orthorhombic MgCuP (Pnma) by r²SCAN+rVV10 -> mean atomic volume 14.6 Å^3/atom
trigonal Ta2NiSe4 (P-3m1) by r²SCAN+rVV10 -> mean atomic volume 18.9 Å^3/atom